Calculated properties

## monolayer GeSe (SnS type), uniform polarization reversal at fixed lattice
DFT (LDA) results
remark: not checked against measurements
E$_{barrier}$ (polarization switching): 19.87 meV per 4-atom cell

## monolayer GeS (SnS type), biaxial strain: +2%, polarization reversal: uniform, lattice: fixed
DFT (r2SCAN) results
remark: not checked against measurements
E$_{barrier}$ (polarization switching): 717.36 meV per 4-atom cell

## monolayer SnSe (SnS type), at +2% strain along the armchair axis with the other axis held, uniform polarization reversal at fixed lattice
r²SCAN+rVV10 results
remark: not checked against measurements
E$_{barrier}$ (polarization switching): 97.75 meV per 4-atom cell

## an SnS-type monolayer of SnS, at +2% biaxial strain, uniform polarization reversal at fixed lattice
DFT (LDA) results
remark: not checked against measurements
E$_{barrier}$ (polarization switching): 4.05 meV per 4-atom cell